Simulation summary

* SbF3 (Ama2): evGW0@PBEsol (remark: doubtful: the result may owe much to the strain of another method's geometry) reflectance (589 nm) 5.581 %, RI at 589 nm 1.619, RI at 193 nm 1.934, extinction coefficient at 193 nm 0.000; vs expt.: refractive index = 1.574 (at 589 nm, least principal value)
* TiNi6Al (Pmm2): r²SCAN reflectance (589 nm) 59.95 %, RI at 589 nm 3.405, extinction coefficient at 589 nm 3.822, RI at 193 nm 1.330, extinction coefficient at 193 nm 1.860
* TiAlO3 (Pnma), biaxially strained by +4.5% in the (001) plane: r²SCAN reflectance (589 nm) 10.00 %, RI at 589 nm 1.923, extinction coefficient at 589 nm 0.052, RI at 193 nm 2.260, extinction coefficient at 193 nm 1.287
* W3CrO12 (I4mm): r²SCAN reflectance (589 nm) 25.09 %, RI at 589 nm 2.661, RI at 193 nm 1.213, extinction coefficient at 193 nm 1.676
* HfTiRhAu3 (P4mm): r2SCAN-L reflectance (589 nm) 51.76 %, RI at 589 nm 4.147, extinction coefficient at 589 nm 2.810, RI at 193 nm 1.432, extinction coefficient at 193 nm 2.420
* Ba2ScBiNb2O9 (Cmmm): GGA-PBEsol reflectance (589 nm) 5.862 %, RI at 589 nm 1.627, extinction coefficient at 589 nm 0.108, RI at 193 nm 1.787, extinction coefficient at 193 nm 1.280
* BaBiO3 (Pm-3m): LDA reflectance (589 nm) 8.944 %, RI at 589 nm 1.800, extinction coefficient at 589 nm 0.260, RI at 193 nm 2.223, extinction coefficient at 193 nm 1.451
* L12 Pd3Sn (Pm-3m), biaxially strained by +3% in the (111) plane: AK13 reflectance (589 nm) 67.76 %, RI at 589 nm 2.622, extinction coefficient at 589 nm 4.406, RI at 193 nm 1.232, extinction coefficient at 193 nm 1.651
* Hf6CoGa2 (P-62m), under 16 GPa: OFR2 reflectance (589 nm) 50.84 %, RI at 589 nm 3.396, extinction coefficient at 589 nm 2.882, RI at 193 nm 1.683, extinction coefficient at 193 nm 2.337
* Al2Ga2N3As (P3m1): r²SCAN reflectance (589 nm) 13.14 %, RI at 589 nm 2.074, extinction coefficient at 589 nm 0.321, RI at 193 nm 2.198, extinction coefficient at 193 nm 1.779
* cubic ZnO2, uniaxial strain ε = +1% along [110]: r²SCAN reflectance (589 nm) 11.10 %, RI at 589 nm 1.999, extinction coefficient at 589 nm 0.000, RI at 193 nm 2.419, extinction coefficient at 193 nm 0.318
* Ta5AgIn4 (P4/mmm): r²SCAN reflectance (589 nm) 52.33 %, RI at 589 nm 2.576, extinction coefficient at 589 nm 2.971, RI at 193 nm 1.977, extinction coefficient at 193 nm 2.685
* hexagonal SrNiO3 (P63/mmc): HSE (remark: doubtful: two programs disagree under PBEsol) reflectance (589 nm) 18.51 %, extinction coefficient at 589 nm 0.000, RI at 193 nm 1.279
* VS2 (P-6m2), using the MoS2 cell parameters: r2SCAN+D3(BJ) reflectance (589 nm) 40.22 %, RI at 589 nm 3.784, extinction coefficient at 589 nm 1.559, RI at 193 nm 1.188, extinction coefficient at 193 nm 1.843
* CaRhO (P42/mmc): GGA-PBEsol (remark: doubtful) reflectance (589 nm) 54.17 %, RI at 589 nm 1.709, extinction coefficient at 589 nm 2.752
* IrRuO3 (Pm-3m): revTPSS (remark: doubtful) reflectance (589 nm) 76.54 %, RI at 589 nm 0.885, extinction coefficient at 589 nm 3.397, RI at 193 nm 2.082, extinction coefficient at 193 nm 1.644
* hexagonal NbB2: LDA reflectance (589 nm) 71.70 %, RI at 589 nm 2.088, extinction coefficient at 589 nm 4.470, RI at 193 nm 2.480, extinction coefficient at 193 nm 2.159
* Hf2V6SiGe3 (C2): OFR2 reflectance (589 nm) 55.73 %, RI at 589 nm 3.217, RI at 193 nm 1.972, extinction coefficient at 193 nm 2.425
* YSc2Au3 (P4/mmm): rev-vdW-DF2 reflectance (589 nm) 38.67 %, RI at 589 nm 1.580, extinction coefficient at 589 nm 1.910, RI at 193 nm 1.427, extinction coefficient at 193 nm 2.392
* CsCd4Bi3 (P4/mmm): r²SCAN reflectance (589 nm) 48.77 %, RI at 589 nm 3.991, extinction coefficient at 589 nm 2.501, RI at 193 nm 0.536, extinction coefficient at 193 nm 1.716
* CdTe (Pm-3m): OFR2 reflectance (589 nm) 53.01 %, RI at 589 nm 2.088, extinction coefficient at 589 nm 2.870, RI at 193 nm 1.037, extinction coefficient at 193 nm 2.298; vs expt.: CdTe (F-43m): refractive index = 2.67 (at 2000 nm)
* KBa2O6Cl (R-3m): r²SCAN reflectance (589 nm) 11.01 %, RI at 589 nm 1.993, extinction coefficient at 589 nm 0.000, RI at 193 nm 2.410, extinction coefficient at 193 nm 0.288
* VTi2Si3C6 (P3m1), uniaxial strain ε = -2% along [11-20]: GGA-PBEsol reflectance (589 nm) 42.13 %, RI at 589 nm 4.141, extinction coefficient at 589 nm 1.482, RI at 193 nm 1.929, extinction coefficient at 193 nm 1.663
* Mn2IrCo2PdGa2 (P-4m2), under 8 GPa: r²SCAN reflectance (589 nm) 49.13 %, RI at 193 nm 1.702, extinction coefficient at 193 nm 1.990
* Ni2AgCu2In (P-6m2): r²SCAN reflectance (589 nm) 57.31 %, RI at 589 nm 2.238, extinction coefficient at 589 nm 3.238, RI at 193 nm 1.232, extinction coefficient at 193 nm 1.920
* InB4P3As2 (R3m): r²SCAN reflectance (589 nm) 30.09 %, RI at 589 nm 2.602, extinction coefficient at 589 nm 1.383, RI at 193 nm 2.707, extinction coefficient at 193 nm 2.780
* Ni2In-type CaH2 (P63/mmc), started as Cmcm: HSE06+BSE reflectance (589 nm) 19.33 %, RI at 589 nm 2.569
* MgV2O6 (C2/m): GGA-PBEsol (remark: doubtful: two programs disagree under PBEsol) reflectance (589 nm) 17.93 %, extinction coefficient at 193 nm 1.337
* La5CoSn (P4/mmm): GGA-PBEsol reflectance (589 nm) 63.04 %, RI at 589 nm 2.806, extinction coefficient at 589 nm 3.985, RI at 193 nm 0.776, extinction coefficient at 193 nm 2.124
* In4N2AsSb (P-4m2): r²SCAN (remark: doubtful) reflectance (589 nm) 26.04 %, RI at 589 nm 2.817
* Bi2LaGaO6 (R3), using the Bi2LaAlO6 cell parameters: HSE06+BSE reflectance (589 nm) 19.57 %, RI at 589 nm 2.587
* MgSn3Se3Te (Pmm2): GGA-PBEsol reflectance (589 nm) 58.74 %, RI at 589 nm 4.321, extinction coefficient at 589 nm 3.685, RI at 193 nm 1.474, extinction coefficient at 193 nm 1.932